Calculated properties

- Pt5Cu2Ni [R-3m]: r2SCAN computed bandgap energy 0.00 eV
- spinel CoFe2O4 [Fd-3m], at 6 GPa: PBEsol computed bandgap energy 0.00 eV
- Zr3TiO8 [I-42m]: HSE06 a 5.028 angstrom, c lattice constant 10.42 angstrom, density ρ 5.664 g cm⁻³, mean nearest-neighbour distance 1.976 angstrom, shortest Ti–neighbor distance in the first coordination shell 1.844 angstrom, longest center-to-vertex distance in the Ti coordination polyhedron 1.844 angstrom
- CuSbSeTe [R-3m]: PET-OMat-S+D3(BJ) (machine-learned potential) cell volume per atom 24.7 Å^3/atom
- BaMoV2O8 [P-3m1]: r2SCAN incompressibility 71 GPa
- Ga2AlB3N6 [P-62m]: SOGGA (remark: doubtful) hole eff. mass (directional harmonic avg.) 0.689 m_0
- Pb2BeCd3Se6 [P3m1]: B3LYP computed direct gap E_g,dir 2.007 eV
- Sr2FeIr4Ge3 [P-4m2], +1.5% uniaxial strain along [110], other dimensions held: PBEsol+DMFT largest persistent d-electron local moment in the paramagnet 2.517 μ_B, max. instantaneous d moment 2.747 μ_B
- MnPSe4 [C2/m]: vdW-DF-C09 electronic DOS in a window of about ±0.2 eV centered on the Fermi energy 0.227 states/eV per atom, spin polarization P close to the Fermi level -19.16 %, maximum local spin moment 2.473 μ_B
- ZnSn4Se5 [R-3m]: PBEsol electronic DOS in a window of about ±0.2 eV centered on the Fermi energy 0.067 states/eV per atom
- TiPdGe [P-62m], +1.6% uniaxial strain along [0001]: SevenNet-l3i5 (machine-learned potential) elastic strain energy 0.728 meV atom⁻¹, uniaxial normal stress (compression negative) 0.971 GPa
- ordered Mg0.2Cd0.8S0.2Te0.8 [I-4m2]: vdW-DF-C09 ΔE_f -0.47 eV per atom